compound & system & functional & result \\
\hline
initially bare α-Al2O3(0001), then modified (O replaced by 2 Cl: 2.9 per nm²) & recoil ejection of AlCl from the surface, kick along the outward normal to the group fragment of 1 Al and 1 Cl as a whole with ligands that it shared with its neighbours, which has 3 Al-O and 1 Cl-Al bonds to the surface and whose Al lies 2.31 Å below the highest atom, 1.37 nm² cell at 0 K, one trajectory after a recoil of 22.56 eV & r2SCAN molecular dynamics & kinetic energy of the fragment of 1 Al and 1 Cl along the normal (at 60.58 fs) 6.22 eV; kinetic energy of the fragment of 1 Al and 1 Cl along the normal (at 72.69 fs) 5.96 eV; kinetic energy of the fragment of 1 Al and 1 Cl along the normal (at 85.25 fs) 5.76 eV; kinetic energy of the fragment of 1 Al and 1 Cl along the normal (at 96.45 fs) 5.62 eV \\
Cl-modified Al(100) (3.1 Cl nm⁻² added to the bare surface) & recoil ejection of AlCl from the surface, kick along the outward normal to the group fragment of 1 Al and 1 Cl as a whole with ligands that it shared with its neighbours, which has 6 Al-Al and 1 Cl-Al bonds to the surface and whose Al lies 3.98 Å below the highest atom, 1.27 nm² cell at 0 K, one trajectory after a recoil of 4.351 eV & r2SCAN molecular dynamics & kinetic energy of the fragment of 1 Al and 1 Cl along the normal (at 159.24 fs) 0.47 eV; kinetic energy of the fragment of 1 Al and 1 Cl along the normal (at 202.1 fs) 0.35 eV; kinetic energy of the fragment of 1 Al and 1 Cl along the normal (at 252.74 fs) 0.30 eV; kinetic energy of the fragment of 1 Al and 1 Cl along the normal (at 307.28 fs) 0.30 eV; kinetic energy of the fragment of 1 Al and 1 Cl along the normal (at 357.93 fs) 0.29 eV \\